First-principles data

- TaC (space group #225), randomly distributed substitutional Cl on C sites, concentration 6% on the carbon sublattice, 2.9 per 100 sites overall, frozen ions, orientationally averaged: r²SCAN + Kubo-Greenwood on PBEsol geometries (remark: not checked against measurements) residual resistivity ρ$_0$ 43.6 uOhm cm, ratio of residual resistivity ρ$_0$ to defect content 15 μΩ cm per % of sites
- Pd$_2$Al$_3$ (space group #164), randomly distributed substitutional Al on Pd sites, concentration 15% on the palladium sublattice, 6.0 per 100 sites overall, frozen ions, orientationally averaged: r²SCAN + Kubo-Greenwood on PBEsol geometries (remark: not checked against measurements) residual resistivity ρ$_0$ 48.4 uOhm cm, ratio of residual resistivity ρ$_0$ to defect content 8.1 μΩ cm per % of sites
- Mo$_3$Al (space group #223), vacancies created by randomly removing Al atoms, concentration 48% on the aluminum sublattice, 12.0 per 100 sites overall, frozen ions, orientationally averaged: LDA + Kubo-Greenwood on PBEsol geometries (remark: not checked against measurements) residual resistivity ρ$_0$ 88.1 uOhm cm, ratio of residual resistivity ρ$_0$ to defect content 7.4 μΩ cm per % of sites
- PtSi (space group Pnma), randomly placed interstitial O atoms, 6.0 per 100 lattice sites, atoms at rest, averaged over directions: PBEsol + Kubo-Greenwood (remark: not checked against measurements; the perfect host distorts too; part may come from the host's own distortion; many defects may have changed form on relaxing) residual resistivity ρ$_0$ 173 uOhm cm, ratio of residual resistivity ρ$_0$ to defect content 29 μΩ cm per % of sites